Computed values

At the non-spin-polarized r2SCAN+rVV10//rev-vdW-DF2 level, the elementary step AlF$_{2}$I* → AlFI* + F* on the NiAl(100) surface (remark: the same calculation in rev-vdW-DF2 missed its lab check; these minima needn't be the lowest) shows an E$_{a}$,fwd (from the adjacent pre-TS minimum) of 0.623 eV and a reverse barrier from the local minimum just after the transition state of 0.022 eV. According to non-spin-polarized r2SCAN+rVV10//rev-vdW-DF2, *SiI$_{2}$(CH$_{3}$)$_{2}$ → *SiI(CH$_{3}$)$_{2}$ + *I over Cu(111) (remark: the same calculation in rev-vdW-DF2 missed its lab check; these minima needn't be the lowest) has an E$_{a}$,fwd (from the adjacent pre-TS minimum) of 0.414 eV and a reverse barrier from the local minimum just after the transition state of 2.011 eV. According to non-spin-polarized r2SCAN+rVV10//rev-vdW-DF2, CHCC* dissociation into CH* and C2* on the ScSi(010) surface (remark: the same calculation in rev-vdW-DF2 missed its lab check; these minima needn't be the lowest) has an E$_{a}$,fwd (from the adjacent pre-TS minimum) of 1.050 eV and a reverse barrier from the local minimum just after the transition state of 1.045 eV. According to non-spin-polarized r2SCAN+rVV10//rev-vdW-DF2, the elementary step Hf(NH)Br$_{3}$* → Hf(NH)Br$_{2}$* + Br* on the HfN(100) surface (remark: the same calculation in rev-vdW-DF2 missed its lab check; these minima needn't be the lowest) has an E$_{a}$,fwd (from the adjacent pre-TS minimum) of 0.754 eV and a reverse barrier from the local minimum just after the transition state of 0.071 eV.